Calculated properties

* wurtzite ZnO(10-10) hydroxylated to 3.0 terminal and 3.0 bridging OH plus 3.0 adsorbed H2O per nm², Mo atom (in ClMoO2; bonded to 2 O and Cl, and to O of the surface) of reacted MoO2Cl2 (split into ClHMoO3 (with OH from the slab, with no bond to the surface) and Cl (on Zn)), coverage 0.75 per nm²: r2SCAN on r2SCAN+rVV10 geometries (remark: other products may be lower; less sure, as electrons probably drifted into a level that the hole pulls down) Bader charge of Mo (with the core hole, counting its charge) 2.24 e, adsorbate's gain of Bader electrons with the core hole (which overstates the charge transfer) 0.56
* an extra Mo atom in hydrogenated amorphous silicon nitride (SiN:H) with 20% H, charge 0, mean over cells: DFT-r2SCAN (remark: the glass is a bond-switching model) Bader charge of Mo (at the start of migration) 1.16 e, net spin moment (at the start of migration) 1 μB, distance from Mo to its nearest atom (at the start of migration) 1.71 Å, strain energy of the glass (at the start of migration) 7.32 eV
* clean Mo(110), surface Mo atom (bonded to 10 Mo, and to N, C and Co of the adsorbate; 0.2 Å above the adsorbate-free surface's top heavy atom; one of 2 alike) beside intact adsorbed Co(CO)3(NO), coverage 0.89 per nm²: r2SCAN on r2SCAN+rVV10 geometries Bader charge of Mo (ground state) 0.51 e, Bader charge of Mo (with the core hole, counting its charge) 0.06 e
* InGaZnO4 (amorphous, 6.9 surface OH per nm²), Mo atom (in F4HMoO; bonded to 4 F and O, and to 2 O of the surface) of the adsorbed product of the step O-MoF5* + H2O → O-MoF4(OH)* + HF (earlier: MoF6 binds at O-H and loses F as HF), coverage 0.86 per nm²: r2SCAN on r2SCAN+rVV10 geometries (remark: one small patch, and a learned potential made the glass; the surface is metastable, as it has a lower form; the product may have lower forms; less sure, as electrons probably drifted into a level that the hole pulls down) Bader charge of Mo (with the core hole, counting its charge) 2.69 e, adsorbate's gain of Bader electrons with the core hole (which overstates the charge transfer) 0.82